DFT results

Crystal & Symmetry & Case & Method & Remark & Result \\
\hline
rutile TiO2 & P42/mnm & Al on Ti's site next to a vacancy of O, charge 0, spin 1/2, about C1 symmetry, nucleus: Ti with 6 O at 1.91 to 2.01 Å, 3.54 Å from the atom with the most spin & PBEsol on HSE06 geometries & hardly checked against measurements for such a metal; much of the isotropic part may be the PAW potential's error; the orbital term is left out, and may be large & isotropic HFCC of titanium-47 -1.19 MHz \\
model SiOCH: methylated a-SiO$_2$, 2.8 Si-CH$_3$ nm⁻², 1.4 OH nm⁻² & - & Mo(C6H6)2 adsorbed, 1.45 nm² of surface per supercell & transition-state theory on HSE06-D3(BJ)//r2SCAN+rVV10 & not checked against measurements; a structure isn't fully relaxed; one patch of a glass that a learned potential made; the slab may have a lower form & E$_a$(molecular desorption, 250 °C) in the Arrhenius rate law 0.70 eV; log10[k$_{des}$,mol (s⁻¹)] at 150 °C 8.2; log10[k$_{des}$,mol (s⁻¹)] at 250 °C 9.8; log10[k$_{des}$,mol (s⁻¹)] at 350 °C 10.9; log10[k$_{des}$,mol (s⁻¹)] at 450 °C 11.7 \\
the aqueous cleavage of the Y-O bond of Y(OH)F(H2O)-OY(OH)2(H2O) (a cluster model of Y2O3) by HF2⁻ & - & 3 further explicit waters, etchant at 1 mol/L, a path on which the metal first binds the new group & ωB97M-V/SMD//B3LYP-D4 & this method missed its lab check; no saddle was found, so a constrained structure stands in for it; includes the metal's uptake of water; the metal may hold too few waters; forms with a further bridge, which can be much lower, were left out & G$_{rel}$ of the 3rd TS (Y-O bond-breaking step, T = 25 °C, zero at isolated reactants) -86.8 kJ/mol \\
hafnon (HfSiO$_4$) & - & oxygen vacancy adjacent to a nitrogen atom occupying an oxygen lattice site, charge +2, spin 1/2, about Cs symmetry, nucleus: O with 1 Si at 1.63 Å and 2 Hf at 2.12 to 2.30 Å, 2.71 Å from the atom with the most spin, mean of 2 alike & HSE06 & - & ¹⁷O Fermi contact term -12.7 MHz; b(¹⁷O) in A∥ = a + 2b -5.27 MHz; spin-up minus spin-down electron count in the atom's Voronoi cell 0.030 electrons; atomic s spin population ρ$_s$ (PAW sphere) 0.002 electrons; site-projected net spin of p character (PAW sphere) 0.025 electrons \\
Ga dangling bond with two As and one O back-bond near the Al$_2$O$_3$/Ga-terminated GaAs(001) interface & - & 0.5 Å into the GaAs from interface 2, the lower cation-terminated (001) face of GaAs against Al2O3, total charge 0, reaction: Ga-H → bare Ga + H in a nearby bond & HISS + transition-state theory with a kT/h prefactor & one path at one site in one model; not checked against measurements & log10 of the forward rate constant (s⁻¹) from the ZPE-corrected barrier at 125 °C -22.2; log10 of the forward rate constant (s⁻¹) from the ZPE-corrected barrier at 400 °C -7.6; log10 k$_r$ (s⁻¹, ZPE-corrected, T = 125 °C) 10.0; log10 k$_r$ (s⁻¹, ZPE-corrected, T = 400 °C) 11.4 \\
SrVO$_3$(001)/Pca2_1-HfO$_2$(001)/SrVO$_3$(001) heterostructure in short circuit with VO$_2$ electrode termination at both interfaces & - & 8 cation planes thick, cubic perovskite SrVO3 strained to fit the film, abrupt single-domain model, polarization counted from cubic fluorite & HSE06 band edges on the r2SCAN+rVV10 line-up & this method missed its lab check; the electrode is strained by up to 7.2%; an electrode reconstructed; sensitive to spin & Φ$_n$ (P pointing away from the interface) 2.92 eV; φ$_{Bn}$ at the interface where P points from the film into the electrode 3.52 eV; p-type SBH (polarization away from the interface) 3.26 eV; hole SBH at the interface on the head side of the polarization vector 2.65 eV \\
the gas-phase dissociative electron attachment e⁻ + Ge(CH2tBu)Cl3 → GeCl3 + CH2tBu⁻ & - & - & r2SCAN-D4//ωB97X-D3(BJ) & not checked against measurements & 0 K thermochemical threshold energy 3.00 eV \\
dimer-reconstructed Si(100)-(2×1) surface with each dimer atom capped by one Cl & - & etch step (*Si)SiCl3 + Cl(g) → *Si• + SiCl4(g) (Cl• breaking the last Si-Si back bond; once the site has reacted with 2 Cl2; Ge in place of one of the site's Si neighbours), periodic surface cell, 1.18 nm² in area & rev-vdW-DF2//r2SCAN+rVV10 & not checked against measurements; includes the strain of a crowded layer; without the halogen atom's spin-orbit coupling & E$_{ads}$ before reaction (negative = bound) -0.47 eV; energy change of reaction, separated reactants to products after desorption -4.24 eV; E(adsorbed products) − E(separated reactants) -4.55 eV \\
calcium and silicon co-doped Al$_{0.67}$Sc$_{0.33}$N, rocksalt phase, at 4.17% and 4.17% of the cation sites, respectively & - & zero stress, one Al$_{28}$Sc$_{16}$Si$_2$Ca$_2$N$_{48}$ special quasirandom structure (SQS) & r2SCAN+rVV10 & - & mean net Bader charge of Al 2.52 e; mean net Bader charge of Sc 1.89 e; mean net Bader charge of Ca 1.36 e; mean net Bader charge of Si 3.06 e; mean net Bader charge of N -2.28 e \\
gas-phase dissociation MoEtCl4 → MoEtCl3 + Cl & - & - & ωB97M-V//ωB97X-D3(BJ) & not checked against measurements & bond dissociation energy (BDE) at 0 K 2.06 eV \\
Mo substituting for Al at the (101)[010] symmetric tilt grain boundary in θ-CuAl2 & - & 4.34 solute atoms per nm² & LAK + Landauer transport & the same calculation in r2SCAN missed its lab check on pure metals' clean boundaries; a lower structure of the clean boundary exists; the solute changed the boundary's structure; may not be converged & Δγ$_{GB}$ (specific resistance change from the clean GB) 1.2 fΩ m²; AR 1.87 fΩ m²; mean electron reflectivity 64.2 %; ballistic Landauer conductance per unit area 0.3427 ×10¹⁵ S/m² \\
theta-TaN & #187 & indium atom occupying a tantalum lattice site & PBEsol & not checked against measurements & minimum principal component of the elastic dipole tensor (positive = expansive) 8.7 eV; median of the three elastic dipole tensor eigenvalues (positive when the crystal tends to expand) 8.7 eV; largest principal value of the elastic dipole tensor (positive for lattice expansion) 12.0 eV \\
gas-phase silyl group transfer between TiBr$_4$ and SiH$_4$ producing Ti(SiH$_3$)Br$_3$ and HBr & - & - & PW6B95-D3(BJ)//ωB97X-D3(BJ) & not checked against measurements & enthalpy of activation at 298 K (singlet pathway, from separated reactants) 181.6 kJ/mol \\
polar orthorhombic Pca2₁ Hf$_{0.5}$Zr$_{0.5}$O$_2$ with Al on an Hf site paired with a vacant O site at the 180° domain wall on (010) & - & tetragonal pattern preserved, polar layers aligned, layered cation ordering along c, charge state +1, defect at (0, 0, 0) and (0.25, -0.25, -0.25) in the nonpolar parent cell, 3-fold coordinated O site, one defect per 53 Å² of wall area & HSE06 on r2SCAN+rVV10 geometries & not checked against measurements; the wall slides freely from some places; the wall is held partway through a step, so it depends on the defects' spacing; uncorrected for its images' field, which can attract the wall & defect–wall interaction energy, with attraction counted as positive 0.351 eV \\
amorphous Si3N4 with 4.3 NH2 and 4.3 NH per nm² & - & reaction N-H* + MoO2(acac)2 → N-MoO2(acac)* + Hacac (MoO2(acac)2 = bis(acetylacetonato)dioxomolybdenum) at a full inhibitor layer of acetic acid (bound by AcOH + NH2* → C2H3O2* + NH3; 4.3 per nm²), 1.16 nm² cell & r2SCAN+rVV10 & not checked against measurements; an unconfirmed saddle; its edge-sharing tetrahedra may be unusually reactive; one patch of a glass that a learned potential made; the slab has a lower form & E$_{TS}$ relative to the separated reactants 0.94 eV; activation barrier relative to the adsorbed state 1.98 eV; increase in TS energy caused by the inhibitor, relative to the uninhibited surface, each at its best site 1.43 eV \\
5-layer stack of BN in Ab Bc Ca Bc Ab stacking & - & stacking listed bottom to top, anions in uppercase & HSE06 on r2SCAN+rVV10 geometries & not checked against measurements & theoretical energy band gap 5.49 eV \\